ordered W₀.₅Mo₀.₅ (R3̄m, #166) / PBE+rVV10L (remark: doubtful: it includes the strain energy of another functional's geometry) / energy per atom referenced to the Cmmm atomic arrangement: -2.081 meV atom⁻¹
WTa (Pm3̄m, #221) / PET-OMat-S (machine-learned potential) / energy per atom referenced to the Cmmm atomic arrangement: -29.78 meV atom⁻¹
Ti₃CN₂ (Cmcm, #63) / DFT-LDA (remark: doubtful: it includes the strain energy of another functional's geometry) / energy per atom referenced to the Cmmm atomic arrangement: -0.398 meV atom⁻¹
In₂ScYN₄ (Imma, #74), Imma ordering, 46% unlike pairs / GGA-PBEsol / energy per atom referenced to the Cmmm atomic arrangement: -16.15 meV atom⁻¹